YbCu2Si2 (I4/mmm) was studied in phonons alone in PBEsol, at 300 K, with spin-orbit coupling, where its resistivity due to phonon scattering at 300 K, calculated with spin-orbit interaction equals 8.74 μΩ·cm.
SrAcPt2Sb2 (P-3m1) was studied in phonons alone in PBEsol, at 300 K, with spin-orbit coupling, where its resistivity due to phonon scattering at 300 K, calculated with spin-orbit interaction equals 36.20 μΩ·cm and its conduction-electron mean free path at 300 K with spin-orbit effects included equals 8.1 nm.
Ir2P (Fm-3m) was studied in phonons alone in PBEsol, at 300 K, with spin-orbit coupling, where its resistivity due to phonon scattering at 300 K, calculated with spin-orbit interaction equals 6.01 μΩ·cm and its conduction-electron mean free path at 300 K with spin-orbit effects included equals 16.0 nm.
Within phonons alone in PBEsol, at 300 K, with spin-orbit coupling, Ta2WOs (Fm-3m) is found to have a resistivity due to phonon scattering at 300 K, calculated with spin-orbit interaction of 11.27 μΩ·cm and a conduction-electron mean free path at 300 K with spin-orbit effects included of 25.4 nm.
Within phonons alone in PBEsol, at 300 K, with spin-orbit coupling, TaTc (Pm-3m) is found to have a resistivity due to phonon scattering at 300 K, calculated with spin-orbit interaction of 3.92 μΩ·cm and a conduction-electron mean free path at 300 K with spin-orbit effects included of 44.0 nm.
Within phonons alone in PBEsol, at 300 K, with spin-orbit coupling, Pt4ZnAlSi (P4/mmm) is found to have a resistivity due to phonon scattering at 300 K, calculated with spin-orbit interaction of 5.17 μΩ·cm and a conduction-electron mean free path at 300 K with spin-orbit effects included of 28.7 nm.
TcOsAl2 (P4/nmm) was studied in phonons alone in PBEsol, at 300 K, with spin-orbit coupling, where its resistivity due to phonon scattering at 300 K, calculated with spin-orbit interaction equals 31.74 μΩ·cm and its conduction-electron mean free path at 300 K with spin-orbit effects included equals 6.0 nm.
Within phonons alone in PBEsol, at 300 K, with spin-orbit coupling, Ra2IrH4 (I4/mmm) is found to have a resistivity due to phonon scattering at 300 K, calculated with spin-orbit interaction of 16.96 μΩ·cm and a conduction-electron mean free path at 300 K with spin-orbit effects included of 19.3 nm.
cubic rhenium(VI) oxide was studied in phonons alone in PBEsol, at 300 K, with spin-orbit coupling, where its resistivity due to phonon scattering at 300 K, calculated with spin-orbit interaction equals 5.78 μΩ·cm and its conduction-electron mean free path at 300 K with spin-orbit effects included equals 24.4 nm.
Within phonons alone in PBEsol, at 300 K, with spin-orbit coupling, L10 PtZn (P4/mmm) is found to have a resistivity due to phonon scattering at 300 K, calculated with spin-orbit interaction of 3.55 μΩ·cm and a conduction-electron mean free path at 300 K with spin-orbit effects included of 33.4 nm.